Crystal, Space group, Case, Theory, Result
CuO, I4/m, -, TM, N(E) within ~0.4 eV of EF 0.544 states/eV per atom
hollandite Cr₄KO₈, -, "point defect Fe_Cr, Fe doping level: 12.5%", DFT (r2SCAN), N(E) within ~0.4 eV of EF 0.310 states/eV per atom; near-EF spin polarization 80.86 %